Crystal	Space group	Case	Theory	Remark	Substitution energy E_sub [eV]
stannite Cu₂HgSe₄Sn	-	Au_{Cu}, on 1 of 8 sublattice sites	PET-OMat-S (machine-learned potential)	-	0.56
skutterudite As₃Ir	-	Pb_{As}, on 1 of 24 sublattice sites	optB88-vdW	doubtful: it includes the strain energy of another functional's geometry	1.74
BiMg₃Pt₁₂	P4/mmm, tetragonal	Zn_{Pt} (site 3 of 5), on 1 of 24 sublattice sites	PET-OMat-S (machine-learned potential)	-	-0.43
YSc4InN6	P3m1	Ti substituting for Sc (site 3 of 4), 1 in 12	PET-MAD-S 1.6+D3(BJ) (machine-learned potential)	-	0.56
ordered CdS₀.₆Te₀.₄	Cm, monoclinic	Br_{Te}, on 1 of 6 sublattice sites	PBEsol	-	0.04
skutterudite IrP3	Im-3	Sn substituting for P, 1 in 24	r2SCAN+rVV10+SOC	-	2.09
HfZrV4	F-43m	Na substituting for Hf, 1 in 4	LDA	doubtful: it includes the strain energy of another functional's geometry	2.82
AsB₂Ir₅Mg₂	P4/mbm, tetragonal	F_{B}, on 1 of 12 sublattice sites	MS-B86bl	doubtful	2.26
AlIrTh	P31m, trigonal	Ru_{Ir} (next to 3 Al and 6 Th), on 1 of 9 sublattice sites	mBEEF	doubtful: it includes the strain energy of another functional's geometry	0.89
B₃Ru₂	P6₃/mmc, hexagonal	Na_{Ru}, on 1 of 16 sublattice sites	PBEsol	-	5.20
ilmenite-type ZnGeO3	R-3	Sn substituting for Zn, 1 in 8	LDA	doubtful: it includes the strain energy of another functional's geometry	2.41
cubic Al₃Ti	-	Ir_{Al}, on 1 of 24 sublattice sites	PET-MAD-S 1.6 (machine-learned potential)	-	-2.03
Rh₂SnY	I4/mmm, tetragonal	Ga_{Sn}, on 1 of 8 sublattice sites	HSE06	doubtful: it includes the strain energy of another functional's geometry	0.07
Ag₃PSe₄	Pmn2₁, orthorhombic	Bi_{Ag} (site 2 of 2), on 1 of 12 sublattice sites	PBEsol	-	0.40
chalcopyrite CuGaS₂	-	Al_{Cu}, on 1 of 10 sublattice sites	PBEsol	-	1.81
Ge	P43212	Li substituting for Ge (site 1 of 2), 1 in 48	HSE06	-	1.53
CoFe₂Ge	F4̄3m, cubic	Zr_{Co}, on 1 of 8 sublattice sites	LDA	doubtful: it includes the strain energy of another functional's geometry	1.25
CoFe₂Pd₉	P4/mmm, tetragonal	Zn_{Co}, on 1 of 4 sublattice sites	PET-OMat-S (machine-learned potential)	-	-1.53
LiNbO3-type O₃TiZn	R3c, rhombohedral	In_{Ti}, on 1 of 14 sublattice sites	PBEsol	-	6.49
1T-HfTe₂	P3̄m1, trigonal	Pd_{Hf}, on 1 of 9 sublattice sites	rVV10	-	2.13
Cu₆Pd₆Y	C2/m, monoclinic	In_{Pd} (site 3 of 3), on 1 of 12 sublattice sites	PET-OMat-S (machine-learned potential)	-	-0.21
BaCu₂O₂	I4₁/amd, tetragonal	Rh_{Cu}, on 1 of 12 sublattice sites	SevenNet-l3i5 (machine-learned potential)	-	1.16
AgCa₂O₆Ru	R3, rhombohedral	Sr_{Ca} (site 1 of 2), on 1 of 14 sublattice sites	PBEsol	doubtful: it includes the strain energy of another functional's geometry	0.10
Cu₂HgSeSiTe₃	Cm, monoclinic	Zn_{Hg}, on 1 of 4 sublattice sites	optPBE-vdW	doubtful: it includes the strain energy of another functional's geometry	-0.71